Calculated properties

formula & symmetry & functional & result \\
\hline
Al$_{2}$V$_{2}$S$_{5}$ & R-3m, rhombohedral & r2SCAN+rVV10 & D$_{calc}$ 3.06 g/cc; E$_{hull}$ (compound itself excluded from the hull) 44 meV/atom; cohesive energy (E$_{coh}$) 4.89 eV atom⁻¹ \\
Be3PN & R3c & DFT (r2SCAN) & D$_{calc}$ 2.65 g/cc; cohesive energy (E$_{coh}$) 4.32 eV atom⁻¹ \\